With HSE06 on r²SCAN geometries, we obtain for interstitial He at the threading edge (a-type) dislocation in SiC (P63mc) (4H polytype, Burgers vector 1/3⟨11-20⟩, line along [0001], glide plane (1-100), lowest core structure found, one defect per 10.1 Å of line) (remark: the same calculation in r2SCAN missed its lab check in Si; may not be converged with the cell's size; a better reconstructed core would probably bind less) a segregation energy to the dislocation for charge state 0, sign chosen so that positive means attraction of 1.51 eV. Calculations on the ligand transfer F* + HCOOH → HCOO* + HF, which hands HCOO to a top Mg atom (originally bonded to 5 F) on MgF2(110) surface (surface area of 1.58 nm² per cell) with r²SCAN+rVV10 (remark: this method missed its lab check on barriers; a lower path may exist) yield an intrinsic activation energy (relative to the adsorbed reactant) of 1.20 eV, an energy of the transition state relative to the isolated reactants of -0.37 eV, a reverse barrier from the adsorbed products of 1.31 eV and a highest overall barrier between any state and a later state, with the desorption step counted of 1.29 eV. With HSE, we obtain for substitutional Fe on the Pt site in freestanding 1T-PtS2 monolayer (remark: such values missed their lab check) an acceptor ionization energy (0/-) of 1.45 eV, a (0/-) level's depth below the conduction band minimum of 1.24 eV and an absolute (0/-1) transition level (vacuum level = 0) of -5.56 eV. Calculations on the gas-phase dissociative electron attachment e⁻ + VCpF → VF + Cp⁻ with r²SCAN-D4//ωB97X-D3(BJ) (remark: not checked against measurements) yield an Eth (thermochemical, 0 K) of 2.79 eV. Calculations on migration of B along a Σ3 [1-10](112) symmetric tilt grain boundary in fcc-Rh with RPBE (remark: the same calculation in r2SCAN missed its lab check) yield a Q = E_f + Em along [1-10] (E_f = 0 if no defect must form) of 0.99 eV, a Q = E_f + Em along [11-1] (E_f = 0 if no defect must form) of 2.49 eV, an activation energy in the easiest direction minus the bulk value of -1.05 eV and a lowest grain-boundary diffusion activation energy relative to bulk, including the segregation energy of -2.00 eV. Calculations on the Ga-Si pair (Ga_As–Si_As) in zinc-blende gallium arsenide (charge +1, spin 1, about Cs symmetry, nucleus: Ga with 3 As at 2.43 to 2.46 Å and 1 Ga at 2.58 Å, 2.58 Å from the atom with the most spin) with HSE (remark: the ground state is unsure; the isotropic part lacks core polarization) yield a ⁶⁹Ga A-tensor eigenvalue of least magnitude of 19.0 MHz, a middle principal value of A(⁶⁹Ga) by magnitude of 19.5 MHz and a largest-magnitude principal value of the ⁶⁹Ga hyperfine tensor of 90.5 MHz. With r²SCAN+rVV10, we obtain for the (0001) face of beta-Si3N4 bearing, per square nanometer, 6.0 F and 6.0 NH, then modified by adsorption of 5.3 HF per square nanometer (surface area of 1.50 nm² per cell) (remark: a rebuilt layer, which a real surface needn't reach) a mean Bader charge before the modification, lifted surface N bonded to 2 H of the added atoms of -2.01 e and a ⟨q_Bader⟩ after modification, lifted surface N bonded to 2 added H of -1.10 e. Calculations on a Zn atom (bonded to 5 O; to 4 O without the defect; 2.68 Å from the defect) at an O vacancy holding two H (charge +2; as one H on metal and a hydroxyl; the missing O was bonded to 2 In and 2 Zn; nearest metals Zn at 1.9 Å, In at 2.4 Å, Zn at 2.7 Å, In at 2.7 Å and Zn at 3.1 Å) in amorphous indium zinc oxide with an atomic In:Zn ratio of 1:2 with r²SCAN (remark: not checked against measurements; a learned potential made the glass; without the cell's charged background, about 0.2 eV higher per unit of positive charge; with the core hole its sign may differ) yield a Zn 1s XPS binding energy shift (initial-state approximation) referenced to the mean of all Zn sites in the defect-free film of -0.08 eV and a ΔEB(Zn 1s, initial state) with respect to the same site in the defect-free cell of 0.15 eV.